Simulation summary

Bi2Sb2Se3Te3 (Cm, No. 8); PBE+D3(BJ); calculated direct gap E_g,dir: 0.212 eV
K5BaSrSb3 (I-4m2, No. 119); LDA (remark: doubtful: it includes the strain energy of another functional's geometry); formation energy from the elements: -0.63 eV/atom
SiC (P3m1), N substituting for C (site 2 of 5), 1 in 20; PBE; unit-cell edge length a: 3.090 Å; lattice parameter c: 12.62 Å; doped-site bond distance d_avg, averaged over the 4 nearest neighbours: 1.927 Å; relative change in mean atomic volume: -0.561 %
LiFeO2 (I41/amd, No. 141); PBEsol; unit-cell edge length a: 3.991 Å; lattice parameter c: 8.122 Å; vs lab value: a = 4.049, c = 8.742 Å (tetragonal)